Relaxed structures from a DFT study of Al on Si's site at the perfect 60° dislocation in Si (Fd-3m)

They can include metastable forms and reference structures, such as a clean host or a free molecule. Learned potentials proposed many of the starting structures, and made any amorphous part.

The defect in the dipole's cell (AlSi575, charge +1), relaxed in r2SCAN:
576
Lattice="18.2425 -18.9558 -1.0481 21.6862 18.9558 0.6063 0 0 15.3992" pbc="T T T"
Si 23.816 -0.404 -0.18
Si 25.95 0.459 -0.185
Si 17.624 -2.759 -0.066
Si 19.822 -16.2 0.01
Si 22.106 -15.401 0.022
Si 20.049 -6.721 0.048
Si 22.261 -5.925 0.046
Si 15.471 -3.595 0.001
Si 22.091 -3.557 -0.03
Si 24.296 -2.744 -0.013
Si 15.473 -15.436 0.061
Si 15.633 -13.084 0.134
Si 22.274 -13.032 0.071
Si 17.839 -12.252 0.087
Si 24.547 -12.267 0.111
Si 17.889 -9.891 0.106
Si 24.595 -9.872 0.107
Si 20.1 -9.086 0.08
Si 13.498 -6.833 0.143
Si 26.845 -6.645 0.117
Si 15.641 -5.949 0.082
Si 29.077 -3.298 0.141
Si 11.298 -3.174 0.138
Si 13.539 -9.152 0.172
Si 26.852 -9.071 0.166
Si 29.099 -5.756 0.176
Si 11.339 -9.885 0.343
Si 31.538 -2.642 0.341
Si 10.892 -0.926 0.327
Si 32.229 -0.333 0.443
Si 9.129 -6.14 0.479
Si 38.801 -0.424 0.514
Si 34.502 0.391 0.515
Si 6.915 -6.785 0.605
Si 9.146 -3.856 0.591
Si 34.94 2.727 0.726
Si 4.997 -2.743 0.757
Si 30.79 3.836 0.887
Si 33.021 6.766 0.877
Si 5.437 -0.407 0.969
Si 7.71 0.315 1.038
Si 1.148 0.412 0.974
Si 30.806 6.12 1.003
Si 29.046 0.902 1.147
Si 8.4 2.623 1.133
Si 28.597 9.866 1.139
Si 28.638 3.15 1.339
Si 10.841 3.293 1.342
Si 10.84 5.745 1.297
Si 26.438 6.815 1.338
Si 13.089 9.05 1.319
Si 26.397 9.134 1.31
Si 24.304 13.069 1.349
Si 17.673 5.914 1.434
Si 24.29 5.941 1.403
Si 13.096 6.629 1.364
Si 19.886 6.709 1.434
Si 19.834 9.074 1.402
Si 15.342 9.862 1.376
Si 22.045 9.88 1.376
Si 22.097 12.24 1.396
Si 15.388 12.258 1.368
Si 17.665 13.019 1.414
Si 24.466 15.421 1.422
Si 15.62 2.727 1.496
Si 22.306 2.746 1.549
Si 17.83 3.547 1.517
Si 24.456 3.591 1.486
Si 17.851 15.388 1.47
Si 20.13 16.187 1.48
Si 13.973 -0.453 1.671
Si 20.533 -0.411 1.727
Si 16.113 0.39 1.661
Si 22.713 0.403 1.735
Si 27.18 -0.3 1.753
Si 18.752 -15.4 1.944
Si 18.745 -3.567 1.878
Si 25.542 -3.497 1.939
Si 14.372 -2.803 1.919
Si 20.93 -2.76 1.87
Si 16.515 -16.239 1.968
Si 18.928 -13.039 2.002
Si 21.166 -12.237 1.996
Si 21.22 -9.868 2.005
Si 16.794 -9.098 2.035
Si 23.458 -9.078 2.021
Si 16.736 -6.743 2.009
Si 23.421 -6.697 1.983
Si 18.922 -5.928 1.964
Si 25.657 -5.883 2.02
Si 12.359 -3.906 2.044
Si 27.79 -2.615 2.006
Si 14.572 -12.264 2.065
Si 14.61 -9.927 2.095
Si 27.974 -9.918 2.11
Si 30.225 -6.617 2.13
Si 12.435 -6.188 2.119
Si 32.517 -5.881 2.243
Si 10.236 -9.164 2.304
Si 32.637 -3.494 2.279
Si 34.988 -2.766 2.346
Si 31.168 0.702 2.265
Si 10.23 -6.864 2.366
Si 35.5 -0.433 2.438
Si 8.131 -2.947 2.549
Si 37.768 0.378 2.454
Si 5.867 -5.962 2.551
Si 5.946 -3.637 2.652
Si 33.948 3.61 2.665
Si 10.847 -0.893 2.773
Si 31.744 2.928 2.758
Si 34.052 5.94 2.775
Si 2.195 -0.395 2.9
Si 4.48 0.408 2.937
Si 8.57 -0.664 2.958
Si 4.954 2.746 2.995
Si 29.714 6.825 2.976
Si 29.696 9.127 3.038
Si 7.3 3.469 3.06
Si 7.42 5.86 3.093
Si 27.548 6.042 3.246
Si 9.709 6.603 3.198
Si 11.964 9.904 3.22
Si 25.309 9.934 3.227
Si 12.148 2.627 3.322
Si 14.285 5.874 3.309
Si 16.519 6.692 3.347
Si 23.186 6.733 3.323
Si 16.48 9.073 3.31
Si 23.134 9.087 3.297
Si 18.72 9.858 3.327
Si 18.773 12.228 3.337
Si 25.347 12.261 3.261
Si 21.015 13.029 3.332
Si 25.557 2.792 3.423
Si 14.397 3.493 3.386
Si 27.649 3.718 3.371
Si 21.003 5.916 3.366
Si 21.201 15.39 3.395
Si 23.442 16.221 3.375
Si 12.69 0.31 3.501
Si 18.988 2.749 3.465
Si 21.175 3.557 3.452
Si 17.215 -0.422 3.627
Si 19.38 0.401 3.622
Si 23.924 -0.392 3.681
Si 26.095 0.483 3.683
Si 15.477 -3.601 3.846
Si 22.105 -3.552 3.812
Si 17.625 -2.765 3.79
Si 24.325 -2.741 3.835
Si 19.819 -16.197 3.86
Si 15.458 -15.436 3.898
Si 22.101 -15.393 3.87
Si 22.271 -13.027 3.92
Si 17.837 -12.253 3.934
Si 20.101 -9.085 3.928
Si 20.05 -6.718 3.894
Si 15.639 -5.956 3.937
Si 22.264 -5.921 3.895
Si 11.22 -2.994 3.852
Si 15.627 -13.08 3.973
Si 24.545 -12.263 3.959
Si 17.889 -9.891 3.954
Si 24.593 -9.87 3.956
Si 26.85 -9.073 4.016
Si 13.51 -6.874 4.047
Si 26.839 -6.648 3.97
Si 29.092 -5.763 4.032
Si 29.075 -3.313 3.979
Si 13.542 -9.184 4.051
Si 11.336 -9.909 4.198
Si 31.504 -2.647 4.19
Si 32.056 -0.311 4.209
Si 9.139 -6.095 4.317
Si 34.4 0.402 4.327
Si 6.925 -6.757 4.447
Si 9.138 -3.797 4.416
Si 38.807 -0.43 4.367
Si 5.025 -2.744 4.623
Si 34.916 2.728 4.559
Si 33.011 6.739 4.735
Si 1.134 0.417 4.817
Si 30.797 3.778 4.764
Si 5.54 -0.419 4.858
Si 30.797 6.075 4.866
Si 7.882 0.295 4.975
Si 8.434 2.63 4.994
Si 28.6 9.891 4.983
Si 26.425 6.855 5.134
Si 26.394 9.166 5.131
Si 10.857 3.302 5.2
Si 10.847 5.752 5.151
Si 24.292 5.946 5.242
Si 13.098 6.639 5.212
Si 13.086 9.064 5.166
Si 15.343 9.862 5.227
Si 22.048 9.879 5.23
Si 22.1 12.24 5.249
Si 15.389 12.255 5.225
Si 24.311 13.064 5.21
Si 15.61 2.723 5.343
Si 28.715 2.972 5.329
Si 24.448 3.593 5.329
Si 17.67 5.909 5.286
Si 19.885 6.705 5.287
Si 19.835 9.072 5.254
Si 17.665 13.015 5.263
Si 17.837 15.383 5.314
Si 24.485 15.42 5.285
Si 20.121 16.184 5.323
Si 22.299 2.75 5.389
Si 17.826 3.541 5.369
Si 13.841 -0.499 5.495
Si 16.009 0.376 5.497
Si 22.711 0.406 5.548
Si 20.544 -0.412 5.553
Si 18.75 -3.57 5.726
Si 20.934 -2.761 5.711
Si 27.24 -0.326 5.679
Si 16.501 -16.236 5.811
Si 18.744 -15.404 5.793
Si 21.164 -12.24 5.847
Si 23.417 -6.702 5.835
Si 18.93 -5.929 5.815
Si 12.286 -3.738 5.808
Si 25.537 -3.506 5.795
Si 14.374 -2.808 5.758
Si 18.923 -13.042 5.852
Si 14.59 -12.277 5.921
Si 21.217 -9.87 5.856
Si 16.8 -9.096 5.885
Si 23.456 -9.083 5.873
Si 16.745 -6.741 5.859
Si 12.387 -6.062 5.935
Si 25.653 -5.89 5.877
Si 27.792 -2.646 5.851
Si 14.627 -9.951 5.954
Si 27.974 -9.913 5.962
Si 30.223 -6.61 5.992
Si 10.239 -9.146 6.144
Si 32.515 -5.871 6.093
Si 32.634 -3.479 6.132
Si 10.221 -6.844 6.206
Si 34.985 -2.76 6.19
Si 31.366 0.645 6.227
Si 35.46 -0.422 6.251
Si 37.747 0.381 6.285
Si 5.885 -5.958 6.407
Si 8.192 -2.947 6.423
Si 29.087 0.873 6.413
Si 5.989 -3.628 6.517
Si 33.992 3.619 6.529
Si 31.806 2.928 6.633
Si 34.069 5.944 6.631
Si 2.175 -0.392 6.728
Si 4.442 0.42 6.745
Si 4.952 2.751 6.836
Si 29.706 6.846 6.815
Si 8.771 -0.722 6.916
Si 7.299 3.484 6.9
Si 7.419 5.87 6.939
Si 29.7 9.145 6.878
Si 9.708 6.609 7.046
Si 27.575 3.887 7.136
Si 27.501 6.168 7.063
Si 23.141 9.084 7.148
Si 11.964 9.909 7.072
Si 25.326 9.91 7.088
Si 25.365 12.248 7.117
Si 12.15 2.596 7.18
Si 14.393 3.483 7.237
Si 14.282 5.866 7.156
Si 21.012 5.914 7.217
Si 16.515 6.688 7.197
Si 23.198 6.73 7.173
Si 16.478 9.069 7.16
Si 18.717 9.856 7.176
Si 18.771 12.225 7.186
Si 21.01 13.027 7.18
Si 21.194 15.388 7.236
Si 23.429 16.225 7.213
Si 18.994 2.747 7.314
Si 25.552 2.798 7.254
Si 21.183 3.553 7.305
Si 17.218 -0.417 7.444
Si 12.752 0.284 7.423
Si 23.814 -0.404 7.512
Si 19.396 0.399 7.452
Si 25.948 0.457 7.496
Si 17.624 -2.76 7.634
Si 19.822 -16.2 7.708
Si 22.106 -15.401 7.72
Si 20.049 -6.721 7.747
Si 22.261 -5.925 7.748
Si 15.472 -3.596 7.701
Si 22.09 -3.558 7.655
Si 24.296 -2.745 7.678
Si 15.472 -15.436 7.761
Si 15.633 -13.084 7.834
Si 22.273 -13.032 7.771
Si 17.839 -12.252 7.786
Si 24.547 -12.267 7.811
Si 17.889 -9.891 7.805
Si 24.595 -9.872 7.808
Si 20.1 -9.086 7.78
Si 13.498 -6.833 7.843
Si 26.843 -6.645 7.825
Si 15.641 -5.949 7.782
Si 29.068 -3.296 7.835
Si 11.298 -3.174 7.839
Si 13.539 -9.151 7.872
Si 26.851 -9.072 7.869
Si 29.096 -5.755 7.897
Si 11.339 -9.884 8.043
Si 10.893 -0.926 8.028
Si 31.531 -2.643 8.063
Si 32.224 -0.334 8.149
Si 9.129 -6.14 8.179
Si 38.801 -0.424 8.209
Si 34.499 0.39 8.219
Si 6.914 -6.785 8.306
Si 9.146 -3.856 8.292
Si 34.939 2.726 8.426
Si 4.997 -2.743 8.456
Si 30.79 3.838 8.589
Si 33.022 6.767 8.577
Si 5.438 -0.408 8.668
Si 7.711 0.314 8.737
Si 1.148 0.412 8.67
Si 30.806 6.121 8.703
Si 8.4 2.623 8.832
Si 28.597 9.866 8.839
Si 29.037 0.901 8.86
Si 28.639 3.15 9.042
Si 10.841 3.293 9.04
Si 10.84 5.745 8.995
Si 26.438 6.815 9.039
Si 13.089 9.048 9.009
Si 26.397 9.134 9.01
Si 24.304 13.069 9.048
Si 17.674 5.913 9.134
Si 24.293 5.934 9.101
Si 13.096 6.628 9.056
Si 19.887 6.709 9.133
Si 19.835 9.074 9.102
Si 15.342 9.863 9.074
Si 22.046 9.878 9.076
Si 22.097 12.239 9.096
Si 15.387 12.26 9.077
Si 17.665 13.019 9.111
Si 24.466 15.421 9.121
Si 15.621 2.726 9.195
Si 22.309 2.744 9.247
Si 17.831 3.547 9.217
Si 24.462 3.581 9.182
Si 17.85 15.388 9.156
Si 20.13 16.187 9.169
Si 13.974 -0.453 9.371
Si 20.536 -0.412 9.424
Si 27.15 -0.29 9.428
Si 16.114 0.39 9.361
Si 22.715 0.402 9.434
Si 18.753 -15.4 9.642
Si 18.752 -3.566 9.576
Si 25.531 -3.489 9.621
Si 14.374 -2.803 9.619
Si 20.939 -2.761 9.565
Si 16.518 -16.239 9.666
Si 18.929 -13.039 9.701
Si 21.167 -12.237 9.696
Si 21.221 -9.868 9.705
Si 16.795 -9.098 9.734
Si 23.458 -9.078 9.723
Si 16.737 -6.743 9.708
Si 23.426 -6.696 9.684
Si 18.923 -5.927 9.664
Si 25.66 -5.878 9.729
Si 12.361 -3.906 9.745
Si 27.74 -2.576 9.667
Si 14.572 -12.264 9.765
Si 14.611 -9.926 9.794
Si 27.975 -9.922 9.812
Si 30.226 -6.644 9.844
Si 12.435 -6.188 9.819
Si 32.514 -5.876 9.947
Si 10.236 -9.164 10.004
Si 32.666 -3.485 9.994
Si 35.005 -2.768 10.034
Si 31.167 0.695 9.977
Si 10.23 -6.864 10.066
Si 35.509 -0.433 10.137
Si 8.13 -2.947 10.249
Si 37.773 0.378 10.15
Si 5.867 -5.962 10.251
Si 5.944 -3.636 10.352
Si 33.947 3.61 10.366
Si 10.847 -0.893 10.473
Si 31.744 2.925 10.457
Si 34.052 5.939 10.475
Si 2.193 -0.396 10.598
Si 4.479 0.407 10.635
Si 8.57 -0.664 10.658
Si 4.953 2.745 10.694
Si 29.714 6.825 10.676
Si 29.697 9.127 10.738
Si 7.299 3.468 10.759
Si 7.419 5.858 10.793
Si 27.548 6.042 10.947
Si 9.708 6.601 10.896
Si 11.97 9.891 10.909
Si 25.308 9.934 10.927
Si 12.148 2.627 11.021
Si 14.284 5.876 11.006
Si 16.519 6.692 11.046
Si 23.189 6.728 11.022
Si 16.479 9.073 11.01
Si 23.134 9.084 10.996
Si 18.719 9.859 11.026
Si 18.773 12.229 11.035
Si 25.347 12.261 10.961
Si 21.014 13.029 11.03
Si 25.557 2.787 11.126
Si 14.396 3.494 11.084
Si 27.648 3.718 11.072
Si 21.004 5.916 11.066
Si 21.197 15.391 11.089
Si 23.439 16.221 11.071
Si 12.691 0.31 11.2
Si 18.991 2.747 11.164
Si 21.178 3.556 11.151
Si 17.219 -0.421 11.327
Si 19.385 0.4 11.322
Si 23.923 -0.393 11.381
Si 26.093 0.48 11.385
Si 15.482 -3.6 11.546
Si 22.11 -3.55 11.512
Si 17.632 -2.765 11.49
Si 24.329 -2.742 11.535
Si 19.819 -16.199 11.559
Si 15.467 -15.429 11.597
Si 22.099 -15.397 11.57
Si 22.268 -13.032 11.62
Si 17.841 -12.25 11.634
Si 20.103 -9.083 11.628
Si 20.053 -6.716 11.594
Si 15.64 -5.955 11.637
Si 22.267 -5.92 11.595
Si 11.22 -2.993 11.552
Si 15.632 -13.076 11.672
Si 24.54 -12.271 11.658
Si 17.891 -9.889 11.653
Si 24.589 -9.882 11.655
Si 26.839 -9.083 11.715
Si 13.511 -6.873 11.747
Si 26.852 -6.668 11.67
Si 29.096 -5.8 11.734
Al 29.102 -3.281 11.668
Si 13.542 -9.184 11.751
Si 11.336 -9.909 11.898
Si 31.569 -2.617 11.904
Si 32.109 -0.303 11.912
Si 9.138 -6.095 12.017
Si 34.425 0.42 12.027
Si 6.924 -6.758 12.147
Si 9.138 -3.797 12.116
Si 38.809 -0.43 12.066
Si 5.021 -2.744 12.323
Si 34.93 2.738 12.259
Si 33.011 6.739 12.434
Si 1.134 0.416 12.516
Si 30.797 3.777 12.463
Si 5.538 -0.419 12.558
Si 30.797 6.074 12.565
Si 7.88 0.294 12.675
Si 8.433 2.63 12.693
Si 28.6 9.89 12.683
Si 26.425 6.855 12.834
Si 26.393 9.166 12.831
Si 10.856 3.301 12.899
Si 10.846 5.751 12.85
Si 24.292 5.943 12.943
Si 13.098 6.637 12.911
Si 13.086 9.059 12.865
Si 15.342 9.861 12.926
Si 22.047 9.879 12.928
Si 22.099 12.241 12.948
Si 15.39 12.255 12.924
Si 24.31 13.065 12.91
Si 15.61 2.726 13.043
Si 28.716 2.967 13.028
Si 24.45 3.589 13.033
Si 17.67 5.909 12.986
Si 19.885 6.706 12.986
Si 19.834 9.073 12.953
Si 17.665 13.016 12.962
Si 17.843 15.383 13.013
Si 24.48 15.42 12.984
Si 20.123 16.183 13.022
Si 22.3 2.75 13.09
Si 17.827 3.541 13.067
Si 13.842 -0.499 13.194
Si 16.01 0.378 13.196
Si 20.547 -0.412 13.257
Si 22.715 0.407 13.25
Si 18.756 -3.568 13.428
Si 20.941 -2.761 13.415
Si 27.22 -0.326 13.401
Si 16.504 -16.235 13.511
Si 18.746 -15.404 13.493
Si 21.164 -12.24 13.547
Si 23.422 -6.701 13.534
Si 18.931 -5.928 13.514
Si 12.288 -3.738 13.507
Si 25.531 -3.5 13.511
Si 14.375 -2.807 13.457
Si 18.924 -13.042 13.552
Si 14.59 -12.277 13.62
Si 21.218 -9.871 13.556
Si 16.801 -9.096 13.585
Si 23.456 -9.083 13.571
Si 16.746 -6.74 13.559
Si 12.387 -6.062 13.634
Si 25.657 -5.887 13.568
Si 27.753 -2.625 13.59
Si 14.628 -9.95 13.654
Si 27.976 -9.917 13.66
Si 30.227 -6.636 13.676
Si 10.239 -9.146 13.844
Si 32.514 -5.868 13.788
Si 32.674 -3.472 13.823
Si 10.221 -6.844 13.905
Si 35.006 -2.762 13.901
Si 31.372 0.643 13.917
Si 35.472 -0.421 13.951
Si 37.754 0.381 13.987
Si 5.884 -5.957 14.107
Si 8.19 -2.947 14.122
Si 29.088 0.862 14.099
Si 5.988 -3.628 14.216
Si 33.992 3.62 14.227
Si 31.806 2.925 14.332
Si 34.07 5.945 14.331
Si 2.173 -0.392 14.43
Si 4.44 0.419 14.446
Si 4.951 2.75 14.536
Si 29.706 6.845 14.515
Si 8.77 -0.722 14.615
Si 7.298 3.483 14.6
Si 7.418 5.868 14.638
Si 29.7 9.145 14.577
Si 9.708 6.608 14.746
Si 27.574 3.885 14.833
Si 27.501 6.167 14.762
Si 23.14 9.086 14.847
Si 11.97 9.897 14.781
Si 25.326 9.911 14.787
Si 25.364 12.248 14.817
Si 12.15 2.597 14.88
Si 14.393 3.485 14.937
Si 14.281 5.869 14.858
Si 21.011 5.915 14.917
Si 16.515 6.688 14.897
Si 23.197 6.731 14.872
Si 16.477 9.068 14.859
Si 18.716 9.857 14.876
Si 18.77 12.226 14.886
Si 21.009 13.027 14.88
Si 21.19 15.388 14.939
Si 23.425 16.225 14.915
Si 18.994 2.748 15.014
Si 25.549 2.8 14.969
Si 21.182 3.553 15.004
Si 17.217 -0.417 15.144
Si 12.752 0.284 15.122
Si 19.396 0.399 15.153
